Compound  Symmetry  Functional  C_abs/V of a small sphere in water (400–700 nm) [μm²/μm³]  C_abs/V of a small sphere in water (700–1350 nm) [μm²/μm³]
La-Sc-In compound LaSc5In4  P4/mmm, tetragonal  r²SCAN  16  5.0
Cu-Zn compound Cu2Zn3  Imma, orthorhombic  r²SCAN  17  2.1
PtZnGa  P42/mmc  r²SCAN  25  2.3
Li-Sc-Tl compound LiScTl2  P4/mmm, tetragonal  r²SCAN  15  4.8